According to PBE+U, GdZrCo12P7 (P-6) has a largest on-site spin moment of 6.880 μB.

At the GGA-PBE level, YAg2P2 (I4/mmm) shows a formation energy from the elements of -0.45 eV per atom.

According to GGA-PBE, MgCoO2 (Pmmm) has an average volume per atom of 9.5 Å3/atom.

According to MACE-MPA-0+D3(BJ) (machine-learned potential), Sc2InGaO6 (P-3m1) ((0001) biaxial strain, ε = +1.6%) has an average volume per atom of 12.6 Å3/atom.

According to PET-MAD-S 1.6 (machine-learned potential), Li2VNbO6 (R3) has a bulk modulus B0 of 103 GPa.

At the r²SCAN level, Bi4CrCo3O12 (R3) shows a magnetic moment of 0.12 μ_B/atom.

At the WC level, MgZnSc4O8 (F-43m) (+2.4% uniaxial strain along [001]) shows a hole effective mass (harmonic mean over directions) of 1.143 m_0.

At the GGA-PBEsol level, Cd2SSe (P-4m2) (under uniaxial strain of -1% in the [100] direction) shows a strain energy of 0.739 meV atom⁻¹ and a uniaxial stress (+ tensile, − compressive) of -0.506 GPa.

According to GFN1-xTB (tight binding), SnGe2Si5 (P3m1) (-1.6% biaxial strain in the (0001) plane) has a calculated bandgap energy of 0.00 eV.

At the r²SCAN level, α-quartz SiO2 ((0001) biaxial strain, ε = -2.4%) shows an average electron effective mass of 0.49 m_0. When SiO2 (amorphous) is measured, the electron mass is 0.5 m_e (film, tunnelling effective mass, thermally grown thin oxide, Fowler-Nordheim tunnelling).

According to PET-OMAD-S (machine-learned potential), WVSi4 (Cmmm) has a frequency of the lowest Γ-point optical mode (negative values denote imaginary frequencies) of 192.4 cm^-1.

According to SevenNet-l3i5 (machine-learned potential), Hf2NbVN4 (C2/m) (under uniaxial strain of +0.8% in the [010] direction) has a strain energy of 0.515 meV atom⁻¹ and a uniaxial stress (+ tensile, − compressive) of 1.916 GPa.